Simulation summary

Compound	Space group	Theory	Result
Zn$_{12}$Au$_7$Ca$_2$	#147	r2SCAN	volume per atom 18 Å³/atom
Pd$_8$Se$_2$S	#12	r2SCAN	plasma frequency 2.96 eV; root mean square (RMS) electron velocity on the Fermi surface 3.18 ×10⁵ m/s; ρλ 19.6 ×10⁻¹⁶ Ω m²; minimum plasma frequency 2.00 eV; largest intraband plasma frequency 3.60 eV; ρλ product along the best axis 13.3 ×10⁻¹⁶ Ω m²
Ag$_2$NaRbBr$_4$	#23	r2SCAN+rVV10	magnitude of C$_Q$(Br) 164 MHz; highest pure quadrupole resonance frequency of bromine 82.1 MHz
C$_2$H$_3$InO$_5$	#122	r2SCAN+rVV10	conduction-band effective mass 3.60 m_0
K3Y2PuSe6	C2/m	r2SCAN+rVV10	E$_{VBM}$ − E$_{VBM}$(opposite spin) 0.96 eV; energy of the other spin channel's band edge above the conduction band minimum 0.61 eV
CoV$_2$Ti	#71	r2SCAN	absorption cross section per unit volume of a small sphere in water from 400 to 700 nm 10 μm²/μm³; absorption cross section per unit volume of a small sphere in water from 700 to 1350 nm 3.6 μm²/μm³
La$_8$Ge$_5$Te	#82	r2SCAN	closest La–Ge contact distance 3.05 angstrom; closest La–Te contact distance 3.24 angstrom
In$_3$Rh$_4$Li	#139	r2SCAN	interband part of Im ε(ω) at a photon energy of 3 eV 10; interband part of Im ε(ω) at a photon energy of 5 eV 4.9